DFT results

- ordered Rh3As1.5P0.5 (space group Fmm2, orthorhombic): r²SCAN average distance d_avg from As to the 7 nearest atoms 2.490 Å